Simulation summary

formula & space group & case & theory & r_min(C–N), charge state q = +1 [Å] & C dopant offset from the lattice site at q = +1 [Å] \\
\hline
α-Si3N4 & P31c & C on Si's site, on the 6c site with 4 N neighbours at a mean 1.74 Å & HSE06 hybrid DFT & 1.38 & 0.62 \\